DFT results

| crystal | symmetry | system | theory | remark | result | lab value |
|---|---|---|---|---|---|---|
| GaAgSTe | I2₁2₁2₁, no. 24 | Se dopant on a Te site (SeTe), 1 in every 8 substituted | DFT-HSE06 | - | calculated largest eigenvalue gap in the neighborhood of the Fermi level 1.563 eV; calculated E_gap (HOMO-LUMO) 1.563 eV | - |
| (112̄0)-oriented Al₃PtRu₄Ti₂ surface | R3m, no. 160 | 6.4 Å thick layer | DFT-PBEsol | - | surface energy 2.6 J/m2 | - |
| In₃AgSb₂Te₂ | P4̄m2, no. 115 | Al dopant on an In site (AlIn) (next to 2 Sb and 2 Te), 1 in every 12 substituted | DFT-HSE06 | - | calculated largest eigenvalue gap in the neighborhood of the Fermi level 0.501 eV; calculated E_gap (HOMO-LUMO) 0.501 eV | - |
| HC2N3 | Cmc21 | (110) surface, 11.6 Å film | DFT-HSE06 | - | geometric slab thickness excluding atomic radii 10.25 Å; shortest interatomic distance 1.021 Å | - |
| wurtzite MgSe | - | - | PBEsol+D3(BJ) | - | calculated largest eigenvalue gap in the neighborhood of the Fermi level 2.496 eV; calculated E_gap (HOMO-LUMO) 2.496 eV | MgSe (zinc blende, F-43m): band gap 4.05 eV (300 K) |
| ZrTeHI | - | isolated sheet | DFT-r2SCAN | doubtful | electron affinity 2.8 eV | - |
| PtAu | P4/nmm | (101) surface, 10.6 Å film | BEEF-vdW | - | density of states within about 0.2 eV of the Fermi energy 0.779 states/eV per atom | - |
| Mn₂PuSi₂ | I4/mmm, no. 139 | - | DFT-PBEsol | - | lattice parameter a 3.810 Å; c lattice constant 10.32 Å; density ρ 9.089 g/cm3; ⟨dNN⟩ 2.461 Å; shortest interatomic distance 2.336 Å | - |